Simulation summary

Calculations on AlO4P in I4_1/amd with DD-RSH-CAM yield a theoretical energy by which the lowest direct gap exceeds the band gap with the DD-RSH-CAM functional of 0.00 eV.